1. BaZrO$_3$-based perovskite alloy with 1 Na on the Ba sublattice and 1 F on the O sublattice per 8 formula units, lowest arrangement found, stress-free, space group Amm2: r2SCAN+rVV10 (remark: not checked against measurements) effective co-ordination number of sodium 9.1, maximum deviation of sodium from its ideal crystallographic position 0.35 Å, mean distance between zirconium and its coordinating neighbours 2.095 Å, minimum first-shell bond length R$_{min}$ of Zr 1.993 Å, effective co-ordination number of zirconium 5.9, maximum deviation of zirconium from its ideal crystallographic position 0.12 Å